{"formula": "HgWO4", "sg": "P2/c", "xc": "r²SCAN", "minimum direct band gap in r2SCAN (starting point of the model) [eV]": 2.68}
{"formula": "K2Te3", "sg": "Immm", "xc": "r²SCAN", "minimum direct band gap in r2SCAN (starting point of the model) [eV]": 0.95}
{"formula": "Li2MgGe", "sg": "F-43m", "xc": "r²SCAN", "minimum direct band gap in r2SCAN (starting point of the model) [eV]": 1.74}
{"formula": "Na2SnO2", "sg": "C2/c", "xc": "r²SCAN", "minimum direct band gap in r2SCAN (starting point of the model) [eV]": 2.61}
{"formula": "CaAuH", "sg": "P4/nmm", "xc": "r²SCAN", "minimum direct band gap in r2SCAN (starting point of the model) [eV]": 0.89}
{"formula": "LiBaInAs2", "sg": "I-4m2", "xc": "r²SCAN", "minimum direct band gap in r2SCAN (starting point of the model) [eV]": 0.76}
{"formula": "NaZn4AsTe3", "sg": "P63mc", "xc": "r²SCAN", "minimum direct band gap in r2SCAN (starting point of the model) [eV]": 1.48}
{"formula": "CuCd2GaTe4", "sg": "I-42m", "xc": "r²SCAN", "minimum direct band gap in r2SCAN (starting point of the model) [eV]": 0.78}
{"formula": "Pb2HgBr2F2", "sg": "I4/mmm", "xc": "r²SCAN", "minimum direct band gap in r2SCAN (starting point of the model) [eV]": 2.27}
{"formula": "LiZn4AsSe3", "sg": "P6_3mc", "xc": "r²SCAN", "minimum direct band gap in r2SCAN (starting point of the model) [eV]": 1.60}
{"formula": "Zn2SeIBr", "sg": "P4_2mc", "xc": "r²SCAN", "minimum direct band gap in r2SCAN (starting point of the model) [eV]": 2.48}
{"formula": "ordered CuIn0.5Ga0.5S2", "sg": "I-42m", "xc": "r²SCAN", "minimum direct band gap in r2SCAN (starting point of the model) [eV]": 0.59}
{"formula": "Na2ZnGeSe4", "sg": "Pc", "xc": "r²SCAN", "minimum direct band gap in r2SCAN (starting point of the model) [eV]": 2.18}
{"formula": "ZnGa2Te4", "sg": "P-42m", "xc": "r²SCAN", "minimum direct band gap in r2SCAN (starting point of the model) [eV]": 1.06, "measured": "ZnGa2Te4 (defect chalcopyrite, I-4): band gap = 1.35 eV (298 K)"}
{"formula": "CuInSi2SbAs3", "sg": "P1", "xc": "r²SCAN", "minimum direct band gap in r2SCAN (starting point of the model) [eV]": 0.60}
{"formula": "Ga8P6Se2S", "sg": "C222_1", "xc": "r²SCAN", "minimum direct band gap in r2SCAN (starting point of the model) [eV]": 1.95}